Compound; Symmetry; Functional; Average volume per atom [Å³ per atom]
Ac3Pt; P-3m1; DFT-PBEsol; 38.7